Simulation summary

Crystal  Space group  Case  Theory  Density of states within about 0.4 eV of the Fermi level [states/eV per atom]
Sc3B5N8  P3m1  -  r2SCAN+D3(BJ)+SOC  0.252
Sn3Si5C4Ge4  P3m1  at 5 GPa  DFT-LDA  0.150
Ti2MoAlC2  P63mc  at 5 GPa  r²SCAN  0.328
ordered W0.25Mo0.75S2  Pm  -  PBE+D3(BJ)  0.324